Calculated properties

KEuSiS4 [P21] / r2SCAN (remark: may be too low, without LO-TO splitting) / max. phonon frequency 546 cm-1
botallackite (Cu2O3H3Cl) / r2SCAN+rVV10 / max. phonon frequency 3645 cm-1 / zone-center wavenumber νLO of the highest longitudinal mode 3645 cm-1 / phonon band centre 767 cm-1 / Debye temperature from the mean phonon frequency 1471 K / largest gap in the vibrational density of states (VDOS) 2527 cm-1 / vibrational energy at 0 K 142.7 meV atom⁻¹
SnSr2SbAs [P21/m, monoclinic] / r2SCAN+rVV10 / max. phonon frequency 207 cm-1 / zone-center wavenumber νLO of the highest longitudinal mode 207 cm-1 / phonon band centre 111 cm-1 / Debye temperature from the mean phonon frequency 213 K / largest gap in the vibrational density of states (VDOS) 0 cm-1 / vibrational energy at 0 K 20.7 meV atom⁻¹
TiMn2S4 [C2/m, monoclinic] / r2SCAN (remark: may be too low, without LO-TO splitting) / max. phonon frequency 369 cm-1
Ca3BO3As [P63/mmc, hexagonal] / r2SCAN / max. phonon frequency 1364 cm-1 / zone-center wavenumber νLO of the highest longitudinal mode 1342 cm-1 / phonon band centre 380 cm-1 / Debye temperature from the mean phonon frequency 728 K / largest gap in the vibrational density of states (VDOS) 298 cm-1 / vibrational energy at 0 K 70.6 meV atom⁻¹
Al2SrH2 [P-3m1, trigonal] / r2SCAN (remark: may be too low, without LO-TO splitting) / max. phonon frequency 1507 cm-1
MgHgS2 [Pna21] / r2SCAN / max. phonon frequency 391 cm-1 / zone-center wavenumber νLO of the highest longitudinal mode 391 cm-1 / phonon band centre 197 cm-1 / Debye temperature from the mean phonon frequency 377 K / largest gap in the vibrational density of states (VDOS) 21 cm-1 / vibrational energy at 0 K 36.6 meV atom⁻¹
Mg2ScCr3S8 [R-3m] / r2SCAN / max. phonon frequency 410 cm-1 / zone-center wavenumber νLO of the highest longitudinal mode 406 cm-1 / phonon band centre 249 cm-1 / Debye temperature from the mean phonon frequency 478 K / largest gap in the vibrational density of states (VDOS) 0 cm-1 / vibrational energy at 0 K 46.4 meV atom⁻¹
Li2CoSnS4 [Pc] / r2SCAN / max. phonon frequency 408 cm-1 / zone-center wavenumber νLO of the highest longitudinal mode 408 cm-1 / phonon band centre 240 cm-1 / Debye temperature from the mean phonon frequency 460 K / largest gap in the vibrational density of states (VDOS) 40 cm-1 / vibrational energy at 0 K 44.6 meV atom⁻¹
KAs4O6Br [P6/mmm, hexagonal] / r2SCAN+rVV10 / max. phonon frequency 811 cm-1 / phonon band centre 313 cm-1 / Debye temperature from the mean phonon frequency 601 K / largest gap in the vibrational density of states (VDOS) 202 cm-1 / vibrational energy at 0 K 58.2 meV atom⁻¹ / specific heat at constant volume at 298 K 0.461 J g⁻¹ K⁻¹
BiSb7Te12 [C2/m, monoclinic] / r2SCAN+rVV10 / max. phonon frequency 171 cm-1 / phonon band centre 87 cm-1 / Debye temperature from the mean phonon frequency 167 K / largest gap in the vibrational density of states (VDOS) 0 cm-1 / vibrational energy at 0 K 16.2 meV atom⁻¹ / specific heat at constant volume at 298 K 0.189 J g⁻¹ K⁻¹
RhGaCa2O5 [Cmc21, orthorhombic] / r2SCAN / max. phonon frequency 700 cm-1 / zone-center wavenumber νLO of the highest longitudinal mode 700 cm-1 / phonon band centre 346 cm-1 / Debye temperature from the mean phonon frequency 664 K / largest gap in the vibrational density of states (VDOS) 0 cm-1 / vibrational energy at 0 K 64.3 meV atom⁻¹
AlAsO4 [P3121] / r2SCAN / max. phonon frequency 1043 cm-1 / zone-center wavenumber νLO of the highest longitudinal mode 1043 cm-1 / phonon band centre 466 cm-1 / Debye temperature from the mean phonon frequency 894 K / largest gap in the vibrational density of states (VDOS) 248 cm-1 / vibrational energy at 0 K 86.6 meV atom⁻¹
WBa2S5 [I4mm, tetragonal] / r2SCAN+rVV10 / max. phonon frequency 541 cm-1 / zone-center wavenumber νLO of the highest longitudinal mode 541 cm-1 / phonon band centre 178 cm-1 / Debye temperature from the mean phonon frequency 342 K / largest gap in the vibrational density of states (VDOS) 129 cm-1 / vibrational energy at 0 K 33.2 meV atom⁻¹
ZnHgO2 [R-3m, rhombohedral] / r2SCAN / max. phonon frequency 735 cm-1 / zone-center wavenumber νLO of the highest longitudinal mode 695 cm-1
Ba7CrB6O18 [P-1, triclinic] / r2SCAN+U / max. phonon frequency 1342 cm-1 / zone-center wavenumber νLO of the highest longitudinal mode 1341 cm-1 / phonon band centre 445 cm-1 / Debye temperature from the mean phonon frequency 855 K / largest gap in the vibrational density of states (VDOS) 173 cm-1 / vibrational energy at 0 K 82.8 meV atom⁻¹